Relaxed structures from a DFT study of the gas-phase ligand exchange Sb(N(CH3)2)3 + Al(CH3)3 → Sb(N(CH3)2)2(CH3) + Al(N(CH3)2)(CH3)2

They can include metastable forms and fragments. Learned potentials proposed many of the starting structures.

A free molecule (5 C, 15 H, 2 N and 1 Sb atoms, singlet), relaxed in ωB97X-D3(BJ):
23
pbc="F F F"
Sb 1.146 0.689 -0.7
C 0.001 2.483 -0.759
H -0.35 2.654 -1.787
H -0.862 2.459 -0.08
H 0.654 3.316 -0.462
C 1.908 -0.524 1.897
H 1.584 -1.586 1.868
H 2.075 -0.262 2.959
H 2.881 -0.455 1.383
N 0.949 0.38 1.292
C -0.354 0.294 1.918
H -0.788 -0.727 1.866
H -1.066 0.983 1.443
H -0.29 0.571 2.987
C 0.105 -1.852 -1.801
H -0.437 -2.246 -2.681
H -0.107 -2.534 -0.951
H 1.183 -1.916 -2.022
N -0.277 -0.478 -1.535
C -1.691 -0.342 -1.258
H -1.955 0.708 -1.069
H -2.021 -0.939 -0.383
H -2.287 -0.678 -2.127

The products' complex (1 Al, 9 C, 27 H, 3 N and 1 Sb atoms, singlet), relaxed in ωB97X-D3(BJ):
41
pbc="F F F"
Sb 0.632 0.684 1.125
C -0.306 -1.177 3.497
H -0.272 -2.285 3.447
H -1.293 -0.863 3.131
H -0.245 -0.904 4.57
N 0.756 -0.562 2.736
C 2.071 -0.983 3.168
H 2.853 -0.453 2.6
H 2.237 -2.072 3.028
H 2.238 -0.766 4.242
C -0.782 -1.914 0.241
H -0.995 -2.656 -0.547
H -0.381 -2.442 1.12
H -1.728 -1.432 0.51
N 0.181 -0.923 -0.258
C 1.459 -1.606 -0.528
H 1.864 -2.056 0.395
H 2.198 -0.897 -0.926
H 1.318 -2.402 -1.276
C -0.623 2.937 -1.266
H -0.319 3.649 -0.47
H -1.681 2.682 -1.11
H -0.554 3.485 -2.227
N 0.203 1.742 -1.262
C 1.568 2.075 -1.643
H 2.026 2.792 -0.933
H 2.205 1.178 -1.652
H 1.621 2.525 -2.654
Al -0.498 0.099 -1.825
C -1.358 1.264 1.596
H -1.382 1.511 2.666
H -1.636 2.149 1.014
H -2.089 0.47 1.397
C -2.47 0.08 -1.764
H -2.919 0.456 -0.83
H -2.872 -0.936 -1.93
H -2.874 0.705 -2.581
C 0.343 -0.669 -3.436
H 0.084 -1.735 -3.57
H 1.444 -0.6 -3.459
H -0.025 -0.147 -4.338

The reactants' complex (1 Al, 9 C, 27 H, 3 N and 1 Sb atoms, singlet), relaxed in ωB97X-D3(BJ):
41
pbc="F F F"
Sb 0.836 -0.614 -0.722
C 0.121 -0.061 2.072
H -0.321 -1.046 2.285
H 1.214 -0.147 2.122
H -0.196 0.649 2.852
N -0.295 0.442 0.748
C -1.761 0.387 0.631
H -2.209 0.883 1.506
H -2.092 0.926 -0.264
H -2.13 -0.648 0.573
C -1.304 -0.038 -2.734
H -0.704 0.171 -3.643
H -1.388 0.902 -2.177
H -2.317 -0.33 -3.064
N -0.733 -1.096 -1.91
C -0.532 -2.304 -2.704
H -1.511 -2.699 -3.032
H 0.073 -2.122 -3.616
H -0.032 -3.084 -2.114
C 2.061 -2.845 0.821
H 2.294 -3.894 0.556
H 1.988 -2.789 1.926
H 2.919 -2.226 0.512
N 0.848 -2.398 0.168
C -0.331 -3.16 0.518
H -1.216 -2.745 0.015
H -0.517 -3.161 1.611
H -0.226 -4.217 0.205
Al 0.377 2.349 0.583
C 2.259 2.219 1.207
H 2.777 3.164 0.959
H 2.35 2.094 2.3
H 2.857 1.418 0.735
C -0.839 3.404 1.737
H -1.865 3.481 1.335
H -0.461 4.44 1.82
H -0.921 3.026 2.772
C 0.236 2.797 -1.352
H 0.746 2.138 -2.077
H -0.795 2.953 -1.712
H 0.74 3.778 -1.45
